First-principles data

We ran RPA@r2SCAN on Zn₃MoO₆ (R3, rhombohedral) and found that its formation energy is -1.76 eV per atom. We ran HSEsol on HfZrNi4 (F-43m) and found that its volume is 13.3 Å³ per atom. When InGa₅PSb₅ (Pmm2, orthorhombic) is calculated with DFT-r2SCAN, the volume is 28.3 Å³ per atom. When Pb₃Zn₂SeSTe₃ (Cm, monoclinic) is calculated with r2SCAN+rVV10, the formation energy is -0.48 eV per atom. When ordered Zr₀.₅Ti₀.₅O₂ (C2, monoclinic) is calculated with DFT-r2SCAN, the volume is 12.9 Å³ per atom. We ran rVV10 on MoPt2Se4Te2 (P-3m1) and found that its bulk modulus is 55 GPa. We ran evGW@r2SCAN on AlP (P42/mnm) (+3% biaxial strain in the (100) plane) and found that its theoretical smallest direct gap is 2.515 eV. As measured, unstrained AlP (zincblende, F-43m) has a smallest direct gap of 3.62 eV (298 K). When NbZrCN (Pmm2, orthorhombic) is calculated with DFT-PBEsol, the density of states within about 0.2 eV of the Fermi level is 0.242 states/eV per atom, the shear modulus (Hill average) is 157.8 GPa, the Young's modulus (Hill average) is 399.8 GPa, the Poisson's ratio (Hill average) is 0.267, the longitudinal speed of sound in a polycrystal is 8.052 km/s and the transverse speed of sound in a polycrystal is 4.539 km/s.